Computed values

DFT-r2SCAN gives SrNiRhAl5 (Imm2) a per-atom electron population of the occupied Ni(3d) states of 8.9, an EF-referenced center of mass of the occupied Ni 3d partial DOS of -2.21 eV, a per-atom electron population of the occupied Rh(4d) states of 8.6, an EF-referenced center of mass of the occupied Rh 4d partial DOS of -3.06 eV, a per-atom electron population of the occupied Al(3p) states of 2.2 and an EF-referenced center of mass of the occupied Al 3p partial DOS of -3.17 eV. DFT-r2SCAN predicts that Sc2Mg3Pd4 (P-3m1, #164) has a per-atom electron population of the occupied Sc(3d) states of 1.8, an EF-referenced center of mass of the occupied Sc 3d partial DOS of -2.44 eV, a per-atom electron population of the occupied Pd(4d) states of 9.4 and an EF-referenced center of mass of the occupied Pd 4d partial DOS of -3.50 eV. DFT-r2SCAN predicts that Ba5PdAu2O (Cmc2_1, #36) has a per-atom electron population of the occupied O(2p) states of 5.2 and an EF-referenced center of mass of the occupied O 2p partial DOS of -3.66 eV. DFT-r2SCAN predicts that Hf2RhIrAs2 (Pm, #6) has a per-atom electron population of the occupied Hf(5d) states of 2.9, a centre of gravity of the occupied Hf 5d states with respect to the top of the valence band of -2.68 eV, a per-atom electron population of the occupied Rh(4d) states of 8.3, a centre of gravity of the occupied Rh 4d states with respect to the top of the valence band of -2.99 eV, a per-atom electron population of the occupied Ir(5d) states of 8.0 and a centre of gravity of the occupied Ir 5d states with respect to the top of the valence band of -3.12 eV.